Calculated properties

A15 V3Pb; DFT-HSE06; minimum optical phonon frequency ω_min at the Γ point (imaginary modes negative): 63.97 cm⁻¹
LiMgNiPb (No. 216); MACE-MPA-0 (machine-learned potential); formation enthalpy: -0.2 eV per atom
NbMoRu2Co4 (No. 65); DFT-PBEsol; volume per atom: 12 Å³/atom
GaAl4B3Sb8 (No. 8); DFT-PBEsol; volume per atom: 25 Å³/atom
Cu2ZnSnSSe3 (P1); PET-MAD-S 1.6 (machine-learned potential); formation enthalpy: -0.5 eV per atom
manganese(II) hydride (No. 139), 5 GPa; DFT-HSE06 (remark: not the ground state); net magnetization: 0.0 μ_B/atom
ZrRhAl (No. 189); PET-OMAD-S (machine-learned potential); volume per atom: 17 Å³/atom
FrKNaAuTe2 (No. 156); PET-MAD-S 1.6 (machine-learned potential); formation enthalpy: -0.9 eV per atom
Fr2PtF6 (No. 225); PET-MAD-S 1.6 (machine-learned potential); GH: 15.35 GPa; E_Hill: 38.92 GPa; elastic tensor component C11: 44.15 GPa; elastic tensor component C12: 19.84 GPa; elastic tensor component C44: 17.94 GPa; Poisson's ratio νH in the Hill approximation: 0.268
Sr2Sc2O5 (No. 123); rigid-ion Morse (force field); volume per atom: 15 Å³/atom
La5Sn2O12 (No. 12); r2SCAN+rVV10; volume per atom: 16 Å³/atom
Hg3Zn3Se4Te2 (No. 156), +3% isotropic strain within the (0001) plane; Stillinger-Weber (force field); volume per atom: 28 Å³/atom
NaLiRaSnSe4 (No. 82), -0.8% isotropic strain within the (001) plane; DD-r2SCANH; theoretical VBM–CBM gap: 3.5 eV
BaLaFeSnO6 (No. 7); DFT-r2SCAN (remark: not the ground state); Debye temperature from elastic constants: 467.8 K
MoCo4Al5 (P4/mmm); PET-OMat-S (machine-learned potential); volume per atom: 12 Å³/atom
ZrSnS4 (No. 115), uniaxial strain ε = -1% along [001]; DFT-r2SCAN; theoretical min. direct gap: 1.308 eV
BaRuO4 (No. 88), same cell size and shape as CaRuO4; DFT-r2SCAN; mean distance to the closest neighbouring atom: 1.873 Å; ⟨d⟩ from the Ba site to its 8 NNs: 2.492 Å
Tl2PdF3Br (No. 38); DFT-r2SCAN; formation enthalpy: -1.5 eV per atom
Hf4CrN5 (No. 166); rev-vdW-DF2; average DOS within approximately ±0.2 eV of the Fermi level: 0.299 states/eV per atom; DOS spin polarization near EF: -22.48 %; maximum local spin moment: 2.090 μ_B
C12H14N4O6Zn (No. 2); PET-OMAD-S+D3(BJ) (machine-learned potential); minimum optical phonon frequency ω_min at the Γ point (imaginary modes negative): 35.92 cm⁻¹
B1 caesium hydride; DFT-PBEsol; GH: 7.49 GPa; E_Hill: 18.02 GPa; elastic tensor component C11: 26.26 GPa; elastic tensor component C12: 2.01 GPa; elastic tensor component C44: 5.37 GPa
Rb2PbTe2 (No. 72), +1.5% isotropic strain within the (001) plane; ωB97X; theoretical min. direct gap: 5.479 eV
CdN4H8Cl2 (No. 12); DFT-HSE06; theoretical min. direct gap: 5.999 eV; optical transition energy (median): 11.72 eV
NaAg3HfS4 (No. 215); DFT-PBEsol; volume per atom: 24 Å³/atom